DD-PBE0 on HSE06 geometries run on corundum (Al2O3), vanadium atom occupying an aluminum lattice site, charge +1, spin 1/2, about C1 symmetry, nucleus: V with 6 O at 1.80 to 2.00 Å, part of the defect and with the most spin (remark: transition-metal guests' couplings missed their lab check; the orbital term is left out, and may be large) finished: ⁵¹V isotropic HFCC = -125 MHz, b(⁵¹V) (A_∥ = a + 2b) = -114 MHz